Calculated properties

* Mg₂HfTiP₃N [C2/m]: MACE-MPA-0 (machine-learned potential) (remark: doubtful: the cell and its end members may not have kept one structure) energy of mixing from Mg2HfTiN4 and Mg2HfTiP4 in the P-1 structure 238.4 meV/atom